Computed values

CuZr (R-3m, No. 166) by PBEsol => length of lattice vector a 4.562 Å, length of lattice vector c 5.590 Å, theoretical density 7.654 g/cm³, average distance from each atom to its closest neighbor 2.794 Å, average distance between Zr and its 8 nearest neighbours 2.794 Å [experiment: CuZr (amorphous): density = 7.3 g/cm³]
(111)-oriented CrAu3 surface (Pm-3m, No. 221), 4.7 Å slab by PBEsol => net spin moment 1.09 μB/atom
BiSbSTe2 (C2/m) by LDA => hole eff. mass (directional harmonic avg.) 0.394 m_e
InGa2AlAs4 (R3m, No. 160) by HSEsol => theoretical largest spacing between adjacent energy levels near the Fermi level 0.679 eV, theoretical energy separation between the highest filled and lowest empty states 0.679 eV
TiW2 (C2/m), (001) surface, 9.0 Å film by PET-OMat-S (machine-learned potential) => E_surf 2.64 J/m2
(110)-oriented FeCoNi2 surface (Pmm2, No. 25), 6.1 Å slab by r2SCAN => net spin moment 1.56 μB/atom
Cd3ZnTe2Se2 (Cmm2, No. 35) by LDA => conduction-band effective mass 0.05 m_e
BiSbTe3 (Immm, No. 71), As_{Te} defect (next to 4 Bi and 2 Sb), with 8.33% arsenic by PBEsol+D3(BJ) (remark: doubtful: differences from other cells or methods may come from unequal k-meshes, smearings or other settings) => mean density of states in a window of roughly ±0.4 eV centred on EF 0.623 states/eV per atom
(100)-oriented HfSiO4 surface (P-421m, No. 113), 9.0 Å slab by r2SCAN => E_surf 0.63 J/m2
CuPt-ordered Ga2AsSb (R3m), (11-20) surface, 10.4 Å film by r2SCAN+SOC (remark: doubtful: it includes the strain energy of another functional's geometry) => E_surf 0.56 J/m2
SrCl2, slab cut parallel to the (010) plane, approx. thickness 13 Å, F instead of the outermost Cl by HSE06 => IP 7.50 eV
(001)-oriented TiGeO4 surface (P-421m, No. 113), 11.8 Å slab by r2SCAN (remark: doubtful: it includes the strain energy of another functional's geometry) => E_surf 2.14 J/m2
TaN (P-62m), (10-10) surface, 16.5 Å film by PBEsol => work function 4.45 eV [experiment: TaN (phase not stated): work function = 4.3 eV (film, approximate, gate metal)]
Si2CGe (P-4m2, No. 115), B_{C} defect, substituted fraction x = 1/8 by PBEsol => ΔE_sub -0.83 eV
In4GaAlN6 (Cm) by PBE0@PBE => theoretical E_gap 2.25 eV
Ni2Si (Pnma), (001) surface, 3.5 Å film by PBEsol => average distance from each atom to its closest neighbor 2.262 Å, vertical distance between the film's topmost and bottommost nuclei 2.457 Å, separation of the closest pair of atoms 2.183 Å